Simulation summary

Q: What does transition-state theory on r2SCAN+rVV10 give for the reaction O-H* + Mn(iPr-amd)2 → O-Mn(iPr-amd)* + HiPr-amd (Mn(iPr-amd)2 = bis(N,N'-diisopropylacetamidinato)manganese) at a full inhibitor layer of (dimethylamino)trimethylsilane (bound by SiMe3(NMe2) + H* → SiC3H9* + C2H7N; 2.8 per nm²), less one molecule per cell, on amorphous SiO2 with 4.1 OH per nm² (1.45 nm² cell, gas at 10 Pa) (remark: not checked against measurements; crowded by its periodic images; one patch of a glass that a learned potential made; the slab has a lower form; with estimated vibrations)?
A: The Arrhenius activation energy of the reaction from the adsorbed state (250 °C) is 0.53 eV, the log10 of the prefactor of the reaction from the adsorbed state in s⁻¹ (250 °C) is 10.3 and the log10 of the rate constant of the reaction from the adsorbed state in s⁻¹ (250 °C) is 5.1.

Task: estimate the transition-state theory on rev-vdW-DF2//r2SCAN+rVV10 result for MoCl5 adsorbed on a full inhibitor layer of aniline (bound by aniline → C6H6N* + ½ H2; 3.7 per nm²) on bare Cu(110) slab (1.08 nm² cell, gas at 10 Pa) (remark: not checked against measurements; each molecule is taken to wait as the bound ion; it binds more strongly between the inhibitors; the adsorbed precursor is ionized, so this holds only at about one per cell; with estimated vibrations).
Answer: log10 of the equilibrium fractional coverage by the intact molecule, ignoring reactions (400 °C) -5.1

Task: estimate the transition-state theory on optB88-vdW//r2SCAN+rVV10 result for Mo(CO)6 adsorbed on a full inhibitor layer of benzenethiol (bound by PhSH → C6H5S* + ½ H2; 2.0 per nm²), less one molecule per cell, on bare W(110) slab (1.48 nm² cell, gas at 10 Pa) (remark: not checked against measurements; the adsorbed molecule has taken so much charge that it has all but reacted; with estimated vibrations).
Answer: log10 of the equilibrium fractional coverage by the intact molecule, ignoring reactions (250 °C) 0.0

Task: estimate the optB88-vdW//r2SCAN+rVV10 result for the reaction C4H10O3P* + H2 → BuPO3H2 + H* at a full inhibitor layer of butylphosphonic acid (bound by BuPO3H2 → PC4H10O3* + ½ H2; 5.6 per nm²) on bare TiN(100) (1.78 nm² cell) (remark: r2SCAN+rVV10 missed its lab check on layers' densities and losses).
Answer: reaction energy (from the separated reactants to the adsorbed products) 2.33 eV, reaction energy (from the separated reactants to the separated products) 4.04 eV and desorption energy of the gaseous product 1.70 eV

Task: estimate the transition-state theory on r2SCAN+rVV10 result for the reaction Ru(PhEt)* + H2 → RuH(PhEt·H)* on amorphous Si3N4 with 4.3 NH2 and 4.3 NH per nm², carrying the product of Ru(PhEt)(Et-chd) → Ru(PhEt)* + Et-chd (1.16 nm² cell, gas at 10 Pa) (remark: not checked against measurements; a lower path may exist; a spin crossing wasn't calculated; includes a rearrangement of the surface; its edge-sharing tetrahedra may be unusually reactive; one patch of a glass that a learned potential made; the precursor's own reaction is doubtful; the reference surface relaxed to a lower form; the slab has a lower form; the surface rearranged as it relaxed).
Answer: log10 of the prefactor of the reaction from the adsorbed state in s⁻¹ (250 °C) 12.0 and log10 of the rate constant of the reaction from the adsorbed state in s⁻¹ (250 °C) 7.9

Task: estimate the optB88-vdW//r2SCAN+rVV10 result for the reaction HfCl4 → HfCl3* + Cl* at a full inhibitor layer of HCOOH (bound by HCOOH + OH* → CHO2* + H2O; 6.7 per nm²) on non-crystalline HfO2 with 6.7 surface OH groups per square nanometer (1.19 nm² cell) (remark: not checked against measurements; from a constrained structure, not a true saddle; one patch of a glass that a learned potential made; other bonds change too).
Answer: transition-state energy (relative to the separated reactants) 0.71 eV, activation barrier (from the adsorbed state) 1.93 eV and shift of the transition-state energy by the inhibitor (inhibited less uninhibited surface, each at its best site) 2.71 eV

Task: estimate the transition-state theory on rev-vdW-DF2//r2SCAN+rVV10 result for the reaction NiCp2 → C10H9Ni* + H* (by C-H scission; NiCp2 = bis(cyclopentadienyl)nickel) at a full inhibitor layer of aniline (bound by aniline → C6H6N* + ½ H2; 1.9 per nm²), less one molecule per cell, on bare Ru(0001) slab (1.57 nm² cell, gas at 10 Pa) (remark: not checked against measurements; a higher saddle may lie on the way; with estimated vibrations).
Answer: Arrhenius activation energy of the reaction from the adsorbed state (250 °C) 0.32 eV, log10 of the rate constant of the reaction from the adsorbed state in s⁻¹ (250 °C) 10.0, log10 of the reverse rate constant in s⁻¹ (250 °C) 7.0 and log10 of the reaction probability per collision (250 °C) 0.0